Calculated properties

cubic CoAl (cobalt aluminide) (Pm-3m), pure shear stress on the (112) plane in the [-1-11] direction
functional: DFT-r2SCAN
Co–Co distance for the most elongated Co–Co neighbor pair under 17.5% shear strain: 3.129 Å
Co–Co distance for the most elongated Co–Co neighbor pair under 21% shear strain: 3.194 Å
Co–Co distance for the most elongated Co–Co neighbor pair under 24.5% shear strain: 3.259 Å
Co–Co distance for the most elongated Co–Co neighbor pair under 28% shear strain: 3.324 Å
Co–Co distance for the most elongated Co–Co neighbor pair under 31.5% shear strain: 3.385 Å
Co–Co distance for the most elongated Co–Co neighbor pair under 35% shear strain: 3.441 Å